DFT results

We ran r2SCAN on the (110) surface of CaAg5In (I-4m2) and found that its surface formation energy is 0.8 J/m². We ran r2SCAN on K2Y4Cu4Se9(101) (C2/m) and found that its surface formation energy is 0.5 J/m². We ran r2SCAN on Mn4Sb3Te(10-10) (P-6m2) and found that its surface formation energy is 0.7 J/m². We ran r2SCAN+rVV10 on C14 YOs2(10-11) (P63/mmc) and found that its surface formation energy is 2.6 J/m². When the (100) surface of Ta2CrB2 (P4/mbm) (no spin) is calculated with r2SCAN+rVV10, the surface formation energy is 4.3 J/m². We ran r2SCAN on the (010) surface of Sc3AgN (Imma) and found that its surface formation energy is 1.4 J/m². When the (102) surface of alpha-AgSbS2 (C2/c) is calculated with r2SCAN+rVV10, the surface formation energy is 0.4 J/m². We ran r2SCAN on CaAs2S2F4(110) (I4/mmm) (remark: perhaps lowered by a distortion) and found that its surface formation energy is 0.4 J/m². We ran r2SCAN on MgHf3N(111) (Pm-3m) and found that its surface formation energy is 1.8 J/m². When Zr5Rh2In4(110) (Pbam) is calculated with r2SCAN, the surface formation energy is 1.7 J/m². When the (061) surface of YScAl (Cmcm) is calculated with r2SCAN+rVV10, the surface formation energy is 1.5 J/m². When low-temperature V3O5(310) is calculated with r2SCAN+U+rVV10, the surface formation energy is 1.5 J/m².